DFT results

HSE predicts that CaAgBi2 [#129] has a volume of 27.2 Å³ per atom.